{"formula": "monoclinic KErW", "xc": "DFT-r2SCAN", "occupation n_2p per O atom": 4.8, "mean energy of the filled oxygen 2p states measured from the valence band edge [eV]": -2.04}
{"formula": "Mg5AuIn", "sg": "P4/mmm", "xc": "DFT-r2SCAN", "⟨q_Bader⟩(Mg) [e]": 1.43, "⟨q_Bader⟩(Au) [e]": -3.93, "⟨q_Bader⟩(In) [e]": -3.20}
{"formula": "Ac3Tc2O10", "sg": "C2/m", "xc": "DFT-r2SCAN", "effective mass of electrons along the crystallographic b axis [m_0]": 1.8, "electron effective mass along a [m_0]": 2.8, "out-of-plane (⊥ ab) electron effective mass m* [m_0]": 11}
{"formula": "Sr2PbUS6", "sg": "R3", "xc": "r2SCAN+rVV10", "E_above_hull [meV per atom]": 85, "atomization energy per atom [eV atom⁻¹]": 4.75, "volumetric mass density [g/cc]": 4.87, "SOC-corrected formation energy [eV atom⁻¹]": -1.601}